Computed values

GaP, Ga-site Ta (Ta_Ga), charge 0, spin 1, about Td symmetry, nucleus: Ga with 4 P at 2.35 to 2.37 Å, 3.89 Å from the atom with the most spin, mean of 12 alike by r²SCAN on HSE06 geometries (remark: the isotropic part lacks core polarization; in a test radical the isotropic part was over 25% off the all-electron value) -> gallium-69 contact hyperfine constant 89.9 MHz, axial hyperfine coupling constant b of ⁶⁹Ga (with A∥ = a + 2b) 3.11 MHz
GaAs, vacancy-Zn pair (Va_As–Zn_Ga), charge +1, spin 1/2, about Cs symmetry, nucleus: Ga with 4 As at 2.45 to 2.47 Å, 4.03 Å from the atom with the most spin, mean of 2 alike by DFT-HSE06 (remark: this charge is never the stable one; the isotropic part lacks core polarization) -> gallium-69 contact hyperfine constant 58.0 MHz, axial hyperfine coupling constant b of ⁶⁹Ga (with A∥ = a + 2b) 4.41 MHz
GaN, Zn-Mn pair (Zn_Ga–Mn_Ga), charge 0, spin 3/2, about Cs symmetry, nucleus: Ga with 4 N at 1.94 to 1.95 Å, 3.22 Å from the atom with the most spin, mean of 2 alike by PBEsol on HSE06 geometries (remark: the isotropic part lacks core polarization) -> gallium-69 contact hyperfine constant 25.5 MHz, axial hyperfine coupling constant b of ⁶⁹Ga (with A∥ = a + 2b) 1.89 MHz
beta-Ga2O3 (space group C2/m), In on Ga's site next to S on O's site, charge +1, spin 1/2, on the O site with 3 Ga at a mean 1.91 Å and the Ga site with 6 O at a mean 2.00 Å, about C1 symmetry, nucleus: Ga with 5 O at 1.93 to 2.08 Å and 1 S at 2.34 Å, 2.34 Å from the atom with the most spin by PBEsol on HSE06 geometries (remark: this charge is never the stable one; the isotropic part lacks core polarization) -> gallium-69 contact hyperfine constant -19.5 MHz, axial hyperfine coupling constant b of ⁶⁹Ga (with A∥ = a + 2b) 0.34 MHz